Simulation summary

Mo₃ReS₆Te₂ (Pmm2), Cl substitutional on S (Cl_{S}) (site 2 of 3), 8.33% Cl-doped
functional: rVV10
density of states N(E) averaged over approximately EF ± 0.4 eV: 0.271 states/eV per atom

beta-Cr₂N (P3̄1m), In substitutional on Cr (In_{Cr}), 1 of 18 replaced
functional: SCAN
density of states N(E) averaged over approximately EF ± 0.4 eV: 0.989 states/eV per atom

CrFeCo₂ (P4/mmm)
functional: r²SCAN
remark: doubtful
density of states N(E) averaged over approximately EF ± 0.4 eV: 0.617 states/eV per atom
spin polarization around the Fermi energy: -85.91 %
maximum spin magnetic moment on a single atom: 3.136 Bohr magnetons

MnAsS₄, neutral Mn vacancy defect (Vac_{Mn}) in a sheet, cell size N_atoms = 36
functional: HSE06
density of states N(E) averaged over approximately EF ± 0.4 eV: 0.125 states/eV per atom
spin polarization around the Fermi energy: -35.20 %
net magnetic moment of the simulation cell (spin only): 13 Bohr magnetons
maximum spin magnetic moment on a single atom: 3.255 Bohr magnetons

2H-NbS₂, Pd substitutional on Nb (Pd_{Nb}), 1 of 8 replaced
functional: SCAN+rVV10
remark: doubtful: the cells may differ in a second way, such as a distortion that only some of them made, so their differences needn't come from the stated change
density of states N(E) averaged over approximately EF ± 0.4 eV: 0.456 states/eV per atom

HfTi₄C₅ (I4/m), neutral Hf vacancy defect (Vac_{Hf}), cell size N_atoms = 40
functional: PBEsol
density of states N(E) averaged over approximately EF ± 0.4 eV: 0.233 states/eV per atom

Pt₅Se₃S (P1)
functional: HSE06
density of states N(E) averaged over approximately EF ± 0.4 eV: 0.243 states/eV per atom

Hf₂IrAl₃ (R3̄m), neutral Hf antisite on the Ir site (Hf_{Ir}), cell size N_atoms = 24
functional: r²SCAN
density of states N(E) averaged over approximately EF ± 0.4 eV: 0.672 states/eV per atom

NbIr₈ (I4/mmm)
functional: PBEsol
density of states N(E) averaged over approximately EF ± 0.4 eV: 0.896 states/eV per atom

Ti₅C₃Si₂ (C2/m)
functional: r²SCAN+D3(BJ)-ATM
density of states N(E) averaged over approximately EF ± 0.4 eV: 0.332 states/eV per atom

SnGe₃Si (Cm), neutral Ge vacancy defect (Vac_{Ge}) (next to 3 Si and 1 Sn), cell size N_atoms = 30
functional: PBEsol
remark: doubtful: it relaxed to a cell whose proportions differ from the given one's by over 8%
density of states N(E) averaged over approximately EF ± 0.4 eV: 0.249 states/eV per atom

Ti₂AlN MAX phase, Ta substitutional on Al (Ta_{Al}), 1 of 8 replaced
functional: rev-vdW-DF2
density of states N(E) averaged over approximately EF ± 0.4 eV: 0.533 states/eV per atom

GaAl₆P₃As₄ (P1̄), neutral As vacancy defect (Vac_{As}) (next to 4 Al and 2 Ga), cell size N_atoms = 28
functional: HSE06
density of states N(E) averaged over approximately EF ± 0.4 eV: 0.164 states/eV per atom

Ca₅Si₂Bi (Fmmm), neutral Ca interstitial (Caᵢ), cell size N_atoms = 32
functional: r²SCAN
remark: doubtful: the average over energy may be far from the value at the Fermi level itself, and can even change the other way
density of states N(E) averaged over approximately EF ± 0.4 eV: 0.393 states/eV per atom

NbCo₂ (Fd3̄m), Cr substitutional on Nb (Cr_{Nb}), 1 of 8 replaced
functional: HSE06
density of states N(E) averaged over approximately EF ± 0.4 eV: 0.454 states/eV per atom
spin polarization around the Fermi energy: -0.57 %
maximum spin magnetic moment on a single atom: 3.721 Bohr magnetons

Ba2CuZnO4 (P4/mmm), neutral H interstitial, 32-atom cell
functional: r²SCAN+D3(BJ)
density of states N(E) averaged over approximately EF ± 0.4 eV: 0.126 states/eV per atom

Cu₂InBi₂Se₂O₄ (I4/mmm), Sn substitutional on Bi (Sn_{Bi}), 1 of 8 replaced
functional: rVV10
density of states N(E) averaged over approximately EF ± 0.4 eV: 0.289 states/eV per atom

Pd₂Hf₃Si₄ (C2/m)
functional: PBEsol
density of states N(E) averaged over approximately EF ± 0.4 eV: 0.358 states/eV per atom

PdNiGe₂ (P2₁/m)
functional: OFR2
density of states N(E) averaged over approximately EF ± 0.4 eV: 0.336 states/eV per atom

Nb₃MoRu₂ (P4/mmm)
functional: SCAN
density of states N(E) averaged over approximately EF ± 0.4 eV: 0.816 states/eV per atom

AgCu2AsSe4 (Fmm2)
functional: OFR2
density of states N(E) averaged over approximately EF ± 0.4 eV: 0.287 states/eV per atom

Ca₃IrNi₆B₂ (C2/m), Ga substitutional on B (Ga_{B}), 1 of 6 replaced
functional: BEEF-vdW
density of states N(E) averaged over approximately EF ± 0.4 eV: 0.559 states/eV per atom

Mn₂IrCo₂AuAl₂ (P4̄m2)
functional: PBEsol
density of states N(E) averaged over approximately EF ± 0.4 eV: 0.475 states/eV per atom
spin polarization around the Fermi energy: 24.77 %
maximum spin magnetic moment on a single atom: 3.260 Bohr magnetons

β1-Cu3Al (Fm-3m), Au substituting for Al, 1 in 8
functional: HSE06
density of states N(E) averaged over approximately EF ± 0.4 eV: 0.220 states/eV per atom

Fe₅Si (Cmmm)
functional: MS-B86bl
density of states N(E) averaged over approximately EF ± 0.4 eV: 0.799 states/eV per atom
spin polarization around the Fermi energy: 16.51 %
maximum spin magnetic moment on a single atom: 2.250 Bohr magnetons

Zr₃VS₈ (R3̄m)
functional: LDA
density of states N(E) averaged over approximately EF ± 0.4 eV: 0.351 states/eV per atom
spin polarization around the Fermi energy: 73.78 %
maximum spin magnetic moment on a single atom: 1.154 Bohr magnetons

Sr₃Cu₄As₄ (P3̄m1), Ba substitutional on Sr (Ba_{Sr}) (site 2 of 2), 1 of 9 replaced
functional: r²SCAN+rVV10
density of states N(E) averaged over approximately EF ± 0.4 eV: 0.360 states/eV per atom

HfTaN₂ (P3̄m1)
functional: AM05
density of states N(E) averaged over approximately EF ± 0.4 eV: 0.422 states/eV per atom

Mo3Ga3B (Imm2)
functional: HSE06
density of states N(E) averaged over approximately EF ± 0.4 eV: 0.553 states/eV per atom

TiTaRuAl5 (P4/mmm), neutral Ru vacancy, 32-atom cell
functional: mBEEF
density of states N(E) averaged over approximately EF ± 0.4 eV: 0.563 states/eV per atom

Hf₂NbTe₂ (I4/mmm), neutral Te antisite on the Hf site (Te_{Hf}), cell size N_atoms = 25
functional: rev-vdW-DF2
density of states N(E) averaged over approximately EF ± 0.4 eV: 0.524 states/eV per atom

Sc₂AsSe (P4/mmm)
functional: PBEsol
density of states N(E) averaged over approximately EF ± 0.4 eV: 0.373 states/eV per atom